Crystal & Space group & System & Functional & Result \\
\hline
CoNi3Si8 & Cmmm & - & LAK & DOS near E_F (about ±0.4 eV) 0.152 states/eV per atom \\
Cr4NiGaS8 & F-43m, no. 216 & - & PBEsol & DOS near E_F (about ±0.4 eV) 0.439 states/eV per atom; near-E_F spin polarization 58.18 %; Voigt–Reuss–Hill shear modulus 20.22 GPa; aggregate Young's modulus Y (VRH) 56.69 GPa; elastic constant C11 139.1 GPa; elastic constant C12 74.58 GPa \\
WMoCo8Al2 & P3m1 & - & HSE06 & DOS near E_F (about ±0.4 eV) 0.368 states/eV per atom; near-E_F spin polarization -4.94 %; highest spin moment of any atom 2.152 μ_B \\
SrLaAg2Si2 & Pmma, no. 51 & - & r²SCAN & DOS near E_F (about ±0.4 eV) 0.474 states/eV per atom \\
Pd7Ge2Si2 & P3m1 & - & vdW-DF-cx & DOS near E_F (about ±0.4 eV) 0.319 states/eV per atom \\
In5GaTe8 & I-4, no. 82 & - & WC & DOS near E_F (about ±0.4 eV) 0.307 states/eV per atom \\
PtMoO4 & P21212, no. 18 & - & LDA & DOS near E_F (about ±0.4 eV) 0.542 states/eV per atom \\
Mn2FeAl3 & P4/mmm, no. 123 & - & PBEsol & DOS near E_F (about ±0.4 eV) 0.875 states/eV per atom; highest spin moment of any atom 2.067 μ_B; magnetocrystalline anisotropy per atom (positive favours an easy axis over an easy plane) 0.082 meV/atom; MAE density (easy axis if positive) 1.074 MJ/m³; element-resolved orbital moment for the most magnetic element 0.043 μ_B \\
IrPdNi4Ge4Si2 & I4mm, no. 107 & +0.8% biaxial strain in the (100) plane & r²SCAN & DOS near E_F (about ±0.4 eV) 0.455 states/eV per atom; strain-induced change in total energy 1.329 meV/atom; mean in-plane stress (negative in compression) 1.923 GPa \\
HfZrTiSnS8 & P2/m & - & LDA & DOS near E_F (about ±0.4 eV) 0.143 states/eV per atom \\
V2Re2STe7 & P3m1, no. 156 & - & rVV10 & DOS near E_F (about ±0.4 eV) 0.704 states/eV per atom; near-E_F spin polarization 12.44 %; highest spin moment of any atom 1.173 μ_B \\
Ir2Bi5O12 & C2/m, no. 12 & +2.25% shear strain between [001] and [010] & vdW-DF3-opt2 & DOS near E_F (about ±0.4 eV) 0.327 states/eV per atom \\